Computed values

crystal & space group & method & misfit strain for the best symmetry-preserving match to Si(111) [%] & area of the smallest cell lattice-matched to silicon (111) to within 2% [Å²] & ε$_{misfit}$ for the best simple lattice match to Si(111) without symmetry breaking [%] & in-plane strain for the best simple epitaxial match to the silicon (111) substrate [%] \\
\hline
La3YO6 & R-3 & r2SCAN & 24.1 & 90 & 24.1 & 9.4 \\